First-principles data

- Hf3Zr2N5 in Immm, -4.5% uniaxial strain along [010]: PBEsol d_max from Hf to its first coordination shell 2.284 Å, strain averaged over the two transverse directions 0.741 %
- orthorhombic Hf3 O8 W1 in Cmmm, -1% isotropic strain within the (001) plane: PBE d_max from Hf to its first coordination shell 2.114 Å, εzz (z normal to the (001) plane) 0.904 %
- monoclinic Hf1 N6 Nb5 in C2/m, -1.5% strain applied along the [100] axis: PBE d_max from Hf to its first coordination shell 2.220 Å, strain averaged over the two transverse directions 0.507 %
- orthorhombic Ba1 Hf1 O6 Sr1 Ti1 in Pmm2, -4.5% isotropic strain within the (001) plane: LDA d_max from Hf to its first coordination shell 2.324 Å, εzz (z normal to the (001) plane) 6.435 %